Calculated properties

MnNbO4 (manganese niobium oxide) [I41md], element: Mn; PBEsol+U+V (U and V by linear response); largest atomic magnetic moment from PBEsol+U+V 3.49 μ_B
Mg3Fe9O16 (magnesium iron oxide) [I-42d], element: Fe; PBEsol+U+V (U and V by linear response); largest atomic magnetic moment from PBEsol+U+V 3.97 μ_B